DFT results

We ran PET-OMAD-S (machine-learned potential) on SrMgTe₂ [#166] and found that its polycrystalline shear modulus in the Voigt-Reuss-Hill approximation is 23.38 GPa, its E_VRH is 58.88 GPa, its C11 is 68.43 GPa, its C12 is 24.16 GPa, its C13 is 27.72 GPa and its C33 is 70.66 GPa.
We ran DFT-LDA on Al₄NAs₂P [#82] and found that its polycrystalline shear modulus in the Voigt-Reuss-Hill approximation is 54.29 GPa, its E_VRH is 137.8 GPa, its C11 is 148.9 GPa, its C12 is 74.68 GPa and its C13 is 76.48 GPa.
When ZnHgC₄N₄Se₃S [#1] is calculated with DFT (PBEsol), the polycrystalline shear modulus in the Voigt-Reuss-Hill approximation is 3.39 GPa, the E_VRH is 8.74 GPa, the polycrystalline Poisson's ratio ν (Hill average) is 0.288, the longitudinal sound speed in the polycrystalline material is 1.811 km s⁻¹ and the aggregate shear-wave velocity VS is 0.988 km s⁻¹.
When SnPbTi₂O₆ [#107] is calculated with vdW-DF2, the polycrystalline shear modulus in the Voigt-Reuss-Hill approximation is 36.42 GPa, the E_VRH is 91.83 GPa, the maximum zone-centre phonon frequency ω_max of the modelled cell is 787.5 cm^-1, the ΔE_mix vs. P4mm PbTiO₃ and P4mm SnTiO₃ is -2.662 meV per atom, the polycrystalline Poisson's ratio ν (Hill average) is 0.261 and the longitudinal sound speed in the polycrystalline material is 4.409 km s⁻¹.
We ran PET-OMat-S (machine-learned potential) on Zr3Cu2NiGa3 [P-62m] and found that its polycrystalline shear modulus in the Voigt-Reuss-Hill approximation is 62.87 GPa, its E_VRH is 161.0 GPa, its C11 is 196.8 GPa, its C12 is 69.93 GPa, its C13 is 100.7 GPa and its C33 is 162.1 GPa.
We ran SevenNet-0 (machine-learned potential) on Ge2Sn2TeSSe2 [Cm] (remark: doubtful: it relaxed to a cell whose proportions differ from the given one's by over 8%) and found that its polycrystalline shear modulus in the Voigt-Reuss-Hill approximation is 7.58 GPa, its E_VRH is 19.78 GPa, its maximum zone-centre phonon frequency ω_max of the modelled cell is 215.6 cm^-1, its ΔE_mix vs. Cm GeSnSSe and Cm GeSnTeSe is -2.076 meV per atom, its polycrystalline Poisson's ratio ν (Hill average) is 0.305 and its longitudinal sound speed in the polycrystalline material is 2.272 km s⁻¹.
We ran GAM on CdHg₂Te₂Se [#36] and found that its polycrystalline shear modulus in the Voigt-Reuss-Hill approximation is 11.76 GPa, its E_VRH is 31.13 GPa, its maximum zone-centre phonon frequency ω_max of the modelled cell is 150.3 cm^-1, its polycrystalline Poisson's ratio ν (Hill average) is 0.323, its longitudinal sound speed in the polycrystalline material is 2.658 km s⁻¹ and its aggregate shear-wave velocity VS is 1.359 km s⁻¹.
We ran MACE-MPA-0 (machine-learned potential) on Ag₂ZnSiO₄ [#121] and found that its polycrystalline shear modulus in the Voigt-Reuss-Hill approximation is 31.91 GPa, its E_VRH is 86.74 GPa, its C11 is 123.9 GPa, its C12 is 92.04 GPa, its C13 is 80.82 GPa and its C33 is 176.2 GPa.
When Zr₂AlN [#166] is calculated with PET-OMAD-S (machine-learned potential), the polycrystalline shear modulus in the Voigt-Reuss-Hill approximation is 74.49 GPa, the E_VRH is 187.8 GPa, the C11 is 251.2 GPa, the C12 is 73.53 GPa, the C13 is 72.15 GPa and the C33 is 240.4 GPa.
We ran PET-MAD-S 1.6 (machine-learned potential) on BaHgSe₂ [#38] and found that its polycrystalline shear modulus in the Voigt-Reuss-Hill approximation is 15.97 GPa, its E_VRH is 41.46 GPa, its polycrystalline Poisson's ratio ν (Hill average) is 0.298, its longitudinal sound speed in the polycrystalline material is 2.939 km s⁻¹, its aggregate shear-wave velocity VS is 1.576 km s⁻¹ and its elastic Debye temperature θD is 165.0 K.
We ran DFT (PBEsol) on Al₄BAs₃Sb₂ [#160] and found that its polycrystalline shear modulus in the Voigt-Reuss-Hill approximation is 31.54 GPa, its E_VRH is 81.62 GPa, its C11 is 102.9 GPa, its C12 is 46.56 GPa, its C13 is 37.84 GPa and its C33 is 147.6 GPa.
We ran SevenNet-l3i5 (machine-learned potential) on MoPdNi₂Ge₂ [#99] and found that its polycrystalline shear modulus in the Voigt-Reuss-Hill approximation is 35.07 GPa, its E_VRH is 98.58 GPa, its C11 is 198.1 GPa, its C12 is 176.6 GPa, its C13 is 139.8 GPa and its C33 is 260.9 GPa.
We ran PET-OMat-S (machine-learned potential) on ScTiCu₄In₂ [#123] and found that its polycrystalline shear modulus in the Voigt-Reuss-Hill approximation is 45.50 GPa, its E_VRH is 119.0 GPa, its C11 is 184.6 GPa, its C12 is 35.54 GPa, its C13 is 88.61 GPa and its C33 is 134.9 GPa.
We ran DFT (PBEsol) on Ca₄AsSe₂Cl [#139] and found that its polycrystalline shear modulus in the Voigt-Reuss-Hill approximation is 30.95 GPa, its E_VRH is 75.87 GPa, its C11 is 114.1 GPa, its C12 is 17.76 GPa, its C13 is 17.82 GPa and its C33 is 83.55 GPa.
We ran MACE-MPA-0 (machine-learned potential) on Ag₂HgGeTe₄ [#82] and found that its polycrystalline shear modulus in the Voigt-Reuss-Hill approximation is 11.13 GPa, its E_VRH is 30.01 GPa, its C11 is 43.74 GPa, its C12 is 28.49 GPa, its C13 is 28.78 GPa and its C33 is 38.70 GPa.
We ran SevenNet-0 (machine-learned potential) on CuAgCoBr₄ [#82] and found that its polycrystalline shear modulus in the Voigt-Reuss-Hill approximation is 5.20 GPa, its E_VRH is 14.18 GPa, its maximum zone-centre phonon frequency ω_max of the modelled cell is 202.4 cm^-1, its ΔE_mix vs. I4̄2m Cu₂CoBr₄ and I4̄2m Ag₂CoBr₄ is 1.280 meV per atom, its polycrystalline Poisson's ratio ν (Hill average) is 0.364 and its longitudinal sound speed in the polycrystalline material is 2.336 km s⁻¹.